Computed values

## tantalum phosphide (space group P-6m2), in the MoP lattice
GGA-PBEsol results
resistivity times mean free path, ρλ (in the basal plane): 47.24 10⁻¹⁶ Ω m²
resistivity times mean free path, ρλ (along c): 29.54 10⁻¹⁶ Ω m²

## BeZnS2 (space group R3m)
GGA-PBEsol results
shear modulus (Hill average): 45.02 GPa
Young's modulus (Hill average): 115.0 GPa
elastic constant C11: 149.1 GPa
elastic constant C12: 54.01 GPa
elastic constant C13: 47.99 GPa